PBEsol gives monoclinic BaIn4Sb2 (space group C2/m, monoclinic) a volume per atom of 30.0 Å³ per atom. BEEF-vdW gives tetragonal Cs2ThI4Br2 (space group I4/mmm, tetragonal) a volume per atom of 50.6 Å³ per atom. MACE-MPA-0 (machine-learned potential) gives orthorhombic Cs2RbMnO4 (space group Imm2, orthorhombic) a volume per atom of 23.8 Å³ per atom. r²SCAN predicts that tetragonal Mn2Au3Al (space group P4mm, tetragonal) has a volume per atom of 16.5 Å³ per atom. r²SCAN+D3(BJ) predicts that monoclinic HfTaSe2Te2 (space group P2/m, monoclinic) has a volume per atom of 26.2 Å³ per atom. HSE06 predicts that orthorhombic Zr3GaSe (space group Cmcm, orthorhombic) has a volume per atom of 21.0 Å³ per atom. HSE06 gives monoclinic AgGaSeS (space group Pc, monoclinic) a volume per atom of 23.5 Å³ per atom. PET-OMAD-S (machine-learned potential) gives orthorhombic Ti3Rh (space group Cmcm, orthorhombic) a volume per atom of 15.1 Å³ per atom.